Task: estimate the HSE06 result for Al on Y's site next to interstitial H in cubic Y2O3 (Ia-3) (charge 0, spin 1/2, on the Y site with 6 O at a mean 2.28 Å, about C1 symmetry, nucleus: Y with 6 O at 2.20 to 2.46 Å, 3.97 Å from the atom with the most spin) (remark: this charge is never the stable one; the isotropic part lacks core polarization).
Answer: isotropic ⁸⁹Y hyperfine coupling a -16.9 MHz and axial ⁸⁹Y hyperfine coupling b (A∥ = a + 2b) -2.40 MHz